First-principles data

* rhombohedral Ti2V(PO4)3 in R-3c, rhombohedral: r2SCAN+U electrons per atom (filled shells, Ti 3d) 2.0, band centre from the valence band top (filled shells, Ti 3d) -5.20 eV, electrons per atom (filled shells, V 3d) 3.4, band centre from the valence band top (filled shells, V 3d) -1.22 eV, electrons per atom (filled shells, P 3p) 1.0, band centre from the valence band top (filled shells, P 3p) -8.01 eV
* Rb2H2P2O6·2H2O in P21/c: DFT (r2SCAN) electrons per atom (filled shells, O 2p) 5.0, band centre from the valence band top (filled shells, O 2p) -2.99 eV
* tetragonal V5Mo2Rh in I4/mmm, tetragonal: DFT (r2SCAN) electrons per atom (filled shells, V 3d) 3.9, band centre from the Fermi level (filled shells, V 3d) -1.80 eV, electrons per atom (filled shells, Mo 4d) 5.4, band centre from the Fermi level (filled shells, Mo 4d) -2.41 eV, electrons per atom (filled shells, Rh 4d) 8.2, band centre from the Fermi level (filled shells, Rh 4d) -3.83 eV
* orthorhombic SrMgPdGa2 in Imm2, orthorhombic: DFT (r2SCAN) electrons per atom (filled shells, Pd 4d) 9.5, band centre from the Fermi level (filled shells, Pd 4d) -3.18 eV, electrons per atom (filled shells, Ga 4s) 1.3, band centre from the Fermi level (filled shells, Ga 4s) -6.17 eV, electrons per atom (filled shells, Ga 4p) 2.7, band centre from the Fermi level (filled shells, Ga 4p) -2.30 eV
* triclinic AlPO4 in P-1, triclinic: DFT (r2SCAN) electrons per atom (filled shells, Al 3p) 0.7, band centre from the valence band top (filled shells, Al 3p) -4.33 eV, electrons per atom (filled shells, P 3p) 1.1, band centre from the valence band top (filled shells, P 3p) -5.15 eV, electrons per atom (filled shells, O 2p) 5.1, band centre from the valence band top (filled shells, O 2p) -2.67 eV
* orthorhombic Y3IrPtAl2Sn2 in Amm2, orthorhombic: DFT (r2SCAN) electrons per atom (filled shells, Al 3p) 2.2, band centre from the Fermi level (filled shells, Al 3p) -3.33 eV, electrons per atom (filled shells, Sn 5s) 1.3, band centre from the Fermi level (filled shells, Sn 5s) -7.75 eV, electrons per atom (filled shells, Sn 5p) 3.0, band centre from the Fermi level (filled shells, Sn 5p) -2.45 eV
* rhombohedral ordered Hf0.375Zr0.5Ti0.125N in R-3m, rhombohedral: DFT (r2SCAN) electrons per atom (filled shells, Hf 5d) 2.3, band centre from the Fermi level (filled shells, Hf 5d) -4.93 eV, electrons per atom (filled shells, Zr 4d) 2.5, band centre from the Fermi level (filled shells, Zr 4d) -4.22 eV, electrons per atom (filled shells, Ti 3d) 2.5, band centre from the Fermi level (filled shells, Ti 3d) -3.44 eV
* triclinic C16H13NO3 in P-1, triclinic: r2SCAN+rVV10 electrons per atom (filled shells, N 2p) 3.6, band centre from the valence band top (filled shells, N 2p) -3.56 eV
* orthorhombic Tb2Nb3Ge4 in Pnma, orthorhombic: DFT (r2SCAN) electrons per atom (filled shells, Ge 4p) 2.9, band centre from the Fermi level (filled shells, Ge 4p) -2.91 eV
* tetragonal Zr4RhIr in I422, tetragonal: DFT (r2SCAN) electrons per atom (filled shells, Zr 4d) 3.0, band centre from the Fermi level (filled shells, Zr 4d) -1.91 eV, electrons per atom (filled shells, Rh 4d) 8.3, band centre from the Fermi level (filled shells, Rh 4d) -3.21 eV, electrons per atom (filled shells, Ir 5d) 7.9, band centre from the Fermi level (filled shells, Ir 5d) -3.42 eV
* monoclinic Ta4NbSn in C2/m, monoclinic: DFT (r2SCAN) electrons per atom (filled shells, Ta 5d) 4.0, band centre from the Fermi level (filled shells, Ta 5d) -2.17 eV, electrons per atom (filled shells, Nb 4d) 4.4, band centre from the Fermi level (filled shells, Nb 4d) -2.03 eV, electrons per atom (filled shells, Sn 5s) 1.2, band centre from the Fermi level (filled shells, Sn 5s) -8.72 eV
* tetragonal Sr2Au3ZnSb4 in P-4m2, tetragonal: r2SCAN+rVV10 electrons per atom (filled shells, Au 5d) 9.7, band centre from the Fermi level (filled shells, Au 5d) -5.24 eV, electrons per atom (filled shells, Zn 3d) 10, band centre from the Fermi level (filled shells, Zn 3d) -7.99 eV, electrons per atom (filled shells, Sb 5s) 1.8, band centre from the Fermi level (filled shells, Sb 5s) -9.82 eV
* tetragonal TiV2AuN in P4/mmm, tetragonal: DFT (r2SCAN) electrons per atom (filled shells, N 2p) 4.2, band centre from the Fermi level (filled shells, N 2p) -5.76 eV
* tetragonal FeRh2Pd in P4/mmm, tetragonal: DFT (r2SCAN) electrons per atom (filled shells, Fe 3d) 6.4, band centre from the Fermi level (filled shells, Fe 3d) -3.72 eV, electrons per atom (filled shells, Rh 4d) 8.3, band centre from the Fermi level (filled shells, Rh 4d) -2.68 eV, electrons per atom (filled shells, Pd 4d) 9.2, band centre from the Fermi level (filled shells, Pd 4d) -2.92 eV
* tetragonal Ti3Ni12Sn in P4/mmm, tetragonal: DFT (r2SCAN) electrons per atom (filled shells, Ti 3d) 2.9, band centre from the Fermi level (filled shells, Ti 3d) -2.96 eV, electrons per atom (filled shells, Ni 3d) 8.9, band centre from the Fermi level (filled shells, Ni 3d) -2.24 eV, electrons per atom (filled shells, Sn 5s) 1.5, band centre from the Fermi level (filled shells, Sn 5s) -8.85 eV
* monoclinic Ag3ReBr2Cl6 in C2/m, monoclinic: r2SCAN+rVV10 electrons per atom (filled shells, Ag 4d) 9.8, band centre from the Fermi level (filled shells, Ag 4d) -2.73 eV, electrons per atom (filled shells, Re 5d) 5.0, band centre from the Fermi level (filled shells, Re 5d) -3.65 eV, electrons per atom (filled shells, Br 4p) 5.5, band centre from the Fermi level (filled shells, Br 4p) -2.50 eV
* triclinic Ag6Ga2Al in P-1, triclinic: DFT (r2SCAN) electrons per atom (filled shells, Al 3p) 2.4, band centre from the Fermi level (filled shells, Al 3p) -4.12 eV
* monoclinic C10H10N2O2 in P21/c, monoclinic: r2SCAN+rVV10 electrons per atom (filled shells, C 2p) 2.6, band centre from the valence band top (filled shells, C 2p) -5.48 eV, electrons per atom (filled shells, H 1s) 0.6, band centre from the valence band top (filled shells, H 1s) -6.71 eV, electrons per atom (filled shells, O 2p) 4.7, band centre from the valence band top (filled shells, O 2p) -4.99 eV
* hexagonal MgPtZn4 in P6/mmm, hexagonal: DFT (r2SCAN) electrons per atom (filled shells, Pt 5d) 9.4, band centre from the Fermi level (filled shells, Pt 5d) -3.85 eV, electrons per atom (filled shells, Zn 3d) 10, band centre from the Fermi level (filled shells, Zn 3d) -8.05 eV
* orthorhombic La3Rh2Al9 in Immm, orthorhombic: DFT (r2SCAN) electrons per atom (filled shells, Al 3p) 2.1, band centre from the Fermi level (filled shells, Al 3p) -2.90 eV
* rhombohedral RhTe6Br3 in R-3c, rhombohedral: r2SCAN+rVV10 electrons per atom (filled shells, Rh 4d) 8.3, band centre from the valence band top (filled shells, Rh 4d) -2.32 eV, electrons per atom (filled shells, Te 5s) 1.9, band centre from the valence band top (filled shells, Te 5s) -10.98 eV, electrons per atom (filled shells, Te 5p) 3.8, band centre from the valence band top (filled shells, Te 5p) -2.92 eV
* tetragonal SrNiRhAs2 in I-4m2, tetragonal: DFT (r2SCAN) electrons per atom (filled shells, Ni 3d) 8.9, band centre from the Fermi level (filled shells, Ni 3d) -2.05 eV, electrons per atom (filled shells, Rh 4d) 8.4, band centre from the Fermi level (filled shells, Rh 4d) -3.15 eV, electrons per atom (filled shells, As 4s) 1.7, band centre from the Fermi level (filled shells, As 4s) -11.86 eV
* tetragonal Ti4FeSb2 in I4/mcm, tetragonal: DFT (r2SCAN) electrons per atom (filled shells, Ti 3d) 3.0, band centre from the Fermi level (filled shells, Ti 3d) -1.66 eV, electrons per atom (filled shells, Fe 3d) 6.8, band centre from the Fermi level (filled shells, Fe 3d) -2.45 eV, electrons per atom (filled shells, Sb 5s) 1.6, band centre from the Fermi level (filled shells, Sb 5s) -9.83 eV
* orthorhombic LiZn5F12 in Cmmm, orthorhombic: DFT (r2SCAN) electrons per atom (filled shells, Zn 3d) 9.9, band centre from the Fermi level (filled shells, Zn 3d) -3.38 eV, electrons per atom (filled shells, F 2p) 5.7, band centre from the Fermi level (filled shells, F 2p) -2.61 eV
* rhombohedral AlS in R-3m, rhombohedral: r2SCAN+rVV10 electrons per atom (filled shells, Al 3p) 1.7, electrons per atom (filled shells, S 3p) 4.7, band centre from the valence band top (filled shells, S 3p) -3.52 eV
* Cs3Tm2BiSe6 in C2/m: r2SCAN+rVV10 electrons per atom (filled shells, Se 4p) 4.9, band centre from the valence band top (filled shells, Se 4p) -1.50 eV
* hexagonal Ca3CuGa3Ge2 in P-62m, hexagonal: DFT (r2SCAN) electrons per atom (filled shells, Cu 3d) 9.7, band centre from the Fermi level (filled shells, Cu 3d) -3.25 eV, electrons per atom (filled shells, Ga 4s) 1.3, band centre from the Fermi level (filled shells, Ga 4s) -6.21 eV, electrons per atom (filled shells, Ga 4p) 2.5, band centre from the Fermi level (filled shells, Ga 4p) -3.02 eV
* monoclinic ScAs3O9 in Cc, monoclinic: DFT (r2SCAN) electrons per atom (filled shells, Sc 3d) 1.1, band centre from the valence band top (filled shells, Sc 3d) -2.69 eV, electrons per atom (filled shells, As 4s) 0.5, band centre from the valence band top (filled shells, As 4s) -8.69 eV, electrons per atom (filled shells, As 4p) 1.2, band centre from the valence band top (filled shells, As 4p) -4.73 eV
* tetragonal Ni3Pd12Zn in P4/mmm, tetragonal: DFT (r2SCAN) electrons per atom (filled shells, Ni 3d) 8.7, band centre from the Fermi level (filled shells, Ni 3d) -1.97 eV, electrons per atom (filled shells, Pd 4d) 9.3, band centre from the Fermi level (filled shells, Pd 4d) -2.83 eV, electrons per atom (filled shells, Zn 3d) 10, band centre from the Fermi level (filled shells, Zn 3d) -7.03 eV
* orthorhombic Ca2CoRh4B4 in Fmmm, orthorhombic: DFT (r2SCAN) electrons per atom (filled shells, Co 3d) 7.9, band centre from the Fermi level (filled shells, Co 3d) -1.61 eV, electrons per atom (filled shells, Rh 4d) 8.3, band centre from the Fermi level (filled shells, Rh 4d) -3.06 eV, electrons per atom (filled shells, B 2p) 2.5, band centre from the Fermi level (filled shells, B 2p) -3.61 eV
* tetragonal Y6AgIn2 in P42/mnm, tetragonal: DFT (r2SCAN) electrons per atom (filled shells, In 5p) 2.6, band centre from the Fermi level (filled shells, In 5p) -1.79 eV
* orthorhombic Er3O2F5 in Pnma, orthorhombic: DFT (r2SCAN) electrons per atom (filled shells, Er 5d) 1.1, band centre from the valence band top (filled shells, Er 5d) -3.07 eV, electrons per atom (filled shells, O 2p) 4.9, band centre from the valence band top (filled shells, O 2p) -1.05 eV, electrons per atom (filled shells, F 2p) 5.6, band centre from the valence band top (filled shells, F 2p) -3.67 eV